Computed values

| compound | symmetry | system | theory | remark | result |
|---|---|---|---|---|---|
| Ba6In2O | P2_1/c | point defect N_i^0, 36-atom cell, chemical potentials of the pure elements | GGA-PBEsol | - | energy of formation -2.02 eV |
| NbFe3Ga2 | P-3m1 | - | r2SCAN meta-GGA | - | magnetization M 1.02 Bohr magnetons per atom |
| ordered Sn0.3125Ge0.5625Si0.125 | Cm | point defect V_Sn^0 (site 5 of 5), cell size N_atoms = 48 | HSE03 | - | mean density of states in a window of roughly ±0.4 eV centred on E_F 0.151 states/eV per atom |
| Sc2PdAg | Fm-3m | point defect V_Ag^0, cell size N_atoms = 32 | optB88-vdW | - | mean density of states in a window of roughly ±0.4 eV centred on E_F 0.914 states/eV per atom |
| WO3 | Pm-3m | point defect Pt_W, 11.1% Pt substitution | SCAN+rVV10 | - | total spin magnetic moment of the cell 0.002 μ_B; max. atomic spin moment m_s 0.000 μ_B |
| In5GaP4Sb2 | C222 | - | MS1 | - | calculated largest energy gap near the Fermi level 0.252 eV; calculated HOMO-LUMO energy gap ΔE_HL 0.252 eV |
| Ca10InHg5 | Cmme | two solute atoms far from each other | r2SCAN meta-GGA | - | minimum distance between the two indium atoms 6.422 Å |
| rhombohedral B13C2 | - | point defect In_B (next to 2 C), 1/26 substitution | r2SCAN meta-GGA | - | unit-cell edge length a 5.641 Å; c lattice constant 12.68 Å; ⟨d_NN⟩ (dopant site, 2-fold coordination) 1.990 Å; lattice volume change on a per-atom basis 4.601 % |
| Ta7Mo | P4/mmm | point defect W_Mo, 1/4 substitution | GGA-PBEsol | - | mean density of states in a window of roughly ±0.4 eV centred on E_F 1.178 states/eV per atom |
| ordered GaP0.25As0.75 | Pm | point defect As_i^0, 32-atom cell, chemical potentials of the pure elements | SG4 | doubtful: it includes the strain energy of another functional's geometry | energy of formation 3.43 eV |
| SrTiN2 | - | (100) surface slab, ≈10 Å thick, Ti → Hf substitution at the outermost Ti sites | DFT-LDA | - | calculated E_g^dir 0.968 eV |
| Ta2VC2 | - | (11-20) surface slab, roughly 9 angstroms thick, using the ordered phase's crystallographic axes | GGA-PBEsol | - | mean density of states in a window of roughly ±0.2 eV centred on E_F 0.616 states/eV per atom |
| Ti2CrIr(110) surface | Fm-3m | 8.6 Å thick layer | r2SCAN+rVV10 | - | E_vac − E_F 4.61 eV |
| RhAgTe4(100) surface | P2/m | 20.5 Å thick layer | r2SCAN meta-GGA | - | mean density of states in a window of roughly ±0.2 eV centred on E_F 0.297 states/eV per atom |
| Pt2AgSe4 | P2/m | point defect V_Pt^0 (site 2 of 3), cell size N_atoms = 28 | r2SCAN meta-GGA | - | mean outward displacement of first-shell atoms from the defect site -0.119 Å; largest atomic shift in the host crystal 0.138 Å |
| Cu2CdSiS4 | I-42m | (100) surface, 13.5 Å film | r2SCAN meta-GGA | - | surface energy σ 0.92 J m⁻² |
| MgB4 | Pnma | P substituting for Mg, 1 in 8 | GGA-PBEsol | - | calculated HOMO-LUMO energy gap ΔE_HL 0.000 eV |
| Y3Cu4Si2 | C2/m | - | GGA-PBEsol | - | atomic volume 17.9 Å³ per atom |
| W3SeS4Te | Cm | - | GFN1-xTB (tight binding) | doubtful: it relaxed to a cell whose proportions differ from the given one's by over 8% | atomic volume 17.7 Å³ per atom |
| Fe5Co2Ni | I4/mmm | - | PBEsol+DMFT | - | largest paramagnetic-state d-shell local moment at long times 2.230 μ_B; largest instantaneous d-electron local moment 2.569 μ_B |
| KAuCl2 | C2/m | - | r2SCAN meta-GGA | - | softest optical mode frequency at q = 0 (negative if unstable) 79.45 1/cm |
| SrNbIr(100) surface | P4/nmm | 6.8 Å thick layer | HSE06 hybrid DFT | - | calculated band gap 0.00 eV |
| BaTeI | C2/m | point defect Se_I, 1/10 substitution | HSE06 hybrid DFT | doubtful | total spin magnetic moment of the cell 1 μ_B |
| cation-ordered rock-salt Li3NbO4 | - | point defect Fe_Nb, 1/4 substitution | HSE12 | - | calculated largest energy gap near the Fermi level 3.520 eV; calculated HOMO-LUMO energy gap ΔE_HL 3.520 eV; total spin magnetic moment of the cell 3 μ_B; max. atomic spin moment m_s 2.775 μ_B |
| Hf3TaN4 | Pmm2 | point defect V_Ta^0, 32-atom cell, chemical potentials of the pure elements | PET-MAD-S 1.6 (machine-learned potential) | - | energy of formation 2.38 eV |
| AgGa2AsSe2 | I-4m2 | point defect Sn_Ga, 1/10 substitution | r2SCAN meta-GGA | - | total spin magnetic moment of the cell 0.926 μ_B; max. atomic spin moment m_s 0.152 μ_B |
| Ta4Nb4HfTiC10 | P2/m | - | DFT-LDA | doubtful: it includes the strain energy of another functional's geometry | energy relative to the composition-weighted average of Ta2Nb2TiC5 and Ta2Nb2HfC5 in their R-3m forms 3.866 meV/atom |
| W2MoS4Se2 | P-6m2 | point defect Bi_Mo, 1/4 substitution | BEEF-vdW | doubtful: it includes the strain energy of another functional's geometry | substitution energy E_sub 5.93 eV |
| Ca2MgAu | P4/mmm | (110) surface, 7.6 Å film | r2SCAN+SOC | doubtful | mean density of states in a window of roughly ±0.2 eV centred on E_F 0.752 states/eV per atom |
| Mn4RuCo3 | Pmmm | point defect Ag_Ru, 1/4 substitution | GGA-PBEsol | - | substitution energy E_sub 1.61 eV |
| Sc4Au2AgGa(11-20) surface | R-3m | 9.5 Å thick layer | GGA-PBEsol | - | E_vac − E_F 3.73 eV |
| Ru4Rh5 | I4/mmm | - | GGA-PBEsol | - | mean density of states in a window of roughly ±0.2 eV centred on E_F 0.935 states/eV per atom; Voigt–Reuss–Hill shear modulus 198.7 GPa; Hill-averaged Young's modulus 492.4 GPa; C11 598.0 GPa; C12 130.6 GPa; C13 215.5 GPa |